Simulation summary

| compound | space group | system | measured | functional | remark | result |
|---|---|---|---|---|---|---|
| InAlSb₂ | Cmmm, no. 65 | - | - | hybrid DFT (HSE06) | doubtful | density of states N(E) averaged over approximately EF ± 0.2 eV 0.426 states/eV per atom; mean magnitude of the group velocity on the Fermi surface 8.272 10⁵ m/s |
| MnIn₂ | P4/mmm, no. 123 | - | - | WC | - | density of states N(E) averaged over approximately EF ± 0.2 eV 0.792 states/eV per atom; mean magnitude of the group velocity on the Fermi surface 3.881 10⁵ m/s; spin polarization near EF -23.96 %; largest on-site spin moment 2.947 μ_B |
| Pt₆SiGe₃ | C2/m, no. 12 | +1.6% uniaxial strain along [100] | - | vdW-DF2 | - | density of states N(E) averaged over approximately EF ± 0.2 eV 0.453 states/eV per atom; elastic strain energy 0.622 meV atom⁻¹; uniaxial stress (tension positive) 0.830 GPa |
| AlYSn₂ | I4/mmm, no. 139 | on the lattice of MgYSn2 | - | MS-PBEl | - | density of states N(E) averaged over approximately EF ± 0.2 eV 0.440 states/eV per atom; mean magnitude of the group velocity on the Fermi surface 7.829 10⁵ m/s |
| Sc2Ag3 | I4/mmm | at 7.5 GPa | - | DFT (r2SCAN) | - | density of states N(E) averaged over approximately EF ± 0.2 eV 0.587 states/eV per atom |
| Ti2WIn | P4/mmm | +1% uniaxial strain along [110] | - | TM | - | density of states N(E) averaged over approximately EF ± 0.2 eV 0.610 states/eV per atom; mean magnitude of the group velocity on the Fermi surface 3.536 10⁵ m/s; elastic strain energy 0.953 meV atom⁻¹; uniaxial stress (tension positive) 2.142 GPa |
| GeTe | Cmc21 | on the lattice of SiTe | - | vdW-DF-C09 | - | density of states N(E) averaged over approximately EF ± 0.2 eV 0.220 states/eV per atom; mean magnitude of the group velocity on the Fermi surface 3.195 10⁵ m/s |
| BaCdPt₂Ga | I-4m2, no. 119 | - | - | HSEsol | - | density of states N(E) averaged over approximately EF ± 0.2 eV 0.401 states/eV per atom |
| Ge5C3 | Cm | - | - | DFT (LDA) | - | density of states N(E) averaged over approximately EF ± 0.2 eV 0.110 states/eV per atom |
| Ir₅Al₃ | Cmmm, no. 65 | - | - | hybrid DFT (HSE06) | - | density of states N(E) averaged over approximately EF ± 0.2 eV 0.362 states/eV per atom |
| Pd₃Pt₃GeSi₂ | P-6, no. 174 | - | - | BEEF-vdW | - | density of states N(E) averaged over approximately EF ± 0.2 eV 0.204 states/eV per atom |
| CdBi₃N | Pm-3m, no. 221 | - | - | DFT (r2SCAN) | - | density of states N(E) averaged over approximately EF ± 0.2 eV 0.609 states/eV per atom |
| Ba2AlSi3 | Imm2 | - | - | MS2 | - | density of states N(E) averaged over approximately EF ± 0.2 eV 0.472 states/eV per atom |
| MgSnHg₂S₄ | Cm, no. 8 | - | - | DFT (LDA) | - | density of states N(E) averaged over approximately EF ± 0.2 eV 0.062 states/eV per atom |
| CsCl-type iron monosilicide | - | - | - | HSE12s | doubtful: the average over energy may be far from the value at the Fermi level itself, and can even change the other way | density of states N(E) averaged over approximately EF ± 0.2 eV 0.051 states/eV per atom |
| Hf₄GaPb | I422, no. 97 | - | - | hybrid DFT (HSE06) | - | density of states N(E) averaged over approximately EF ± 0.2 eV 0.403 states/eV per atom; polycrystalline shear modulus in the Voigt-Reuss-Hill approximation 74.75 GPa; polycrystalline Young's modulus (Hill) 185.9 GPa; C11 205.9 GPa; C12 82.77 GPa; C13 68.61 GPa |
| Nb3Au2 | I4/mmm | +1.5% uniaxial strain along [100] | - | OFR2 | - | density of states N(E) averaged over approximately EF ± 0.2 eV 0.674 states/eV per atom; elastic strain energy 1.644 meV atom⁻¹; uniaxial stress (tension positive) 1.922 GPa |
| MoRu | P4/nmm, no. 129 | - | - | AM05 | - | density of states N(E) averaged over approximately EF ± 0.2 eV 1.100 states/eV per atom; mean magnitude of the group velocity on the Fermi surface 3.371 10⁵ m/s |
| Mg₂TaPt₃ | P4/mmm, no. 123 | - | - | r²SCAN+SOC | - | density of states N(E) averaged over approximately EF ± 0.2 eV 0.407 states/eV per atom |
| RhSb | P6₃/mmc, no. 194 | - | - | DFT-PBEsol | - | density of states N(E) averaged over approximately EF ± 0.2 eV 0.481 states/eV per atom; mean magnitude of the group velocity on the Fermi surface 7.233 10⁵ m/s |
| AlB2-type vanadium diboride | P6/mmm, no. 191 | +4.5% shear strain between [0001] and [1-100] | - | DFT-PBEsol | - | density of states N(E) averaged over approximately EF ± 0.2 eV 0.396 states/eV per atom; mean magnitude of the group velocity on the Fermi surface 4.995 10⁵ m/s; elastic strain energy 11.73 meV atom⁻¹; shear stress component 10.93 GPa |
| Ni2AlGa | P4/mmm | - | - | DFT-PBEsol | - | density of states N(E) averaged over approximately EF ± 0.2 eV 0.426 states/eV per atom; mean magnitude of the group velocity on the Fermi surface 6.667 10⁵ m/s |
| BaLaTe₂ | R-3m, no. 166 | +1% biaxial strain in the (0001) plane | - | DFT (r2SCAN) | - | density of states N(E) averaged over approximately EF ± 0.2 eV 0.527 states/eV per atom; mean magnitude of the group velocity on the Fermi surface 5.088 10⁵ m/s; elastic strain energy 1.362 meV atom⁻¹; average in-plane stress (σxx + σyy)/2 (tensile > 0) 0.554 GPa |
| D019 Fe₃Ga | - | +1.6% uniaxial strain along [0001] | unstrained Fe3Ga (Fm-3m): ordered moment 1.5 μB (for Fe, 298 K, site A) | hybrid DFT (HSE06) | - | density of states N(E) averaged over approximately EF ± 0.2 eV 0.397 states/eV per atom; spin polarization near EF -29.81 %; largest on-site spin moment 3.088 μ_B |
| Ba₂Cu₃P | Pmm2, no. 25 | - | - | DFT (LDA) | - | density of states N(E) averaged over approximately EF ± 0.2 eV 0.423 states/eV per atom |
| VFeCoIn | F-43m, no. 216 | - | - | DFT (r2SCAN) | not the ground state; doubtful | density of states N(E) averaged over approximately EF ± 0.2 eV 1.023 states/eV per atom; mean magnitude of the group velocity on the Fermi surface 1.931 10⁵ m/s; spin polarization near EF -41.67 %; polycrystalline shear modulus in the Voigt-Reuss-Hill approximation 40.78 GPa; polycrystalline Young's modulus (Hill) 110.7 GPa; C11 145.0 GPa |
| HfCo3Al2 | P4/mmm | - | - | DFT-PBEsol | - | density of states N(E) averaged over approximately EF ± 0.2 eV 0.546 states/eV per atom; polycrystalline shear modulus in the Voigt-Reuss-Hill approximation 90.97 GPa; polycrystalline Young's modulus (Hill) 234.4 GPa; C11 317.9 GPa; C12 81.01 GPa; C13 146.6 GPa |
| MoNb4CN4 | P3m1 | - | - | LDA+SOC | - | density of states N(E) averaged over approximately EF ± 0.2 eV 0.237 states/eV per atom |
| La₄Sc | I4/m, no. 87 | - | - | optPBE-vdW | - | density of states N(E) averaged over approximately EF ± 0.2 eV 1.728 states/eV per atom |
| rhombohedral elemental antimony | R-3m, no. 166 | -1% biaxial strain in the (11-20) plane | - | r²SCAN+D3(BJ)-ATM | doubtful: the k-mesh, or the interpolation on it, may be too coarse | density of states N(E) averaged over approximately EF ± 0.2 eV 0.058 states/eV per atom |
| SnMoGe₂ | Pmc2₁, no. 26 | on the lattice of SnPbGe2 | - | DFT-PBEsol | - | density of states N(E) averaged over approximately EF ± 0.2 eV 0.746 states/eV per atom; spin polarization near EF 7.35 %; largest on-site spin moment 0.691 μ_B |
| Cu₂Al₇ | P-31m, no. 162 | - | - | DFT (r2SCAN) | doubtful | density of states N(E) averaged over approximately EF ± 0.2 eV 0.307 states/eV per atom |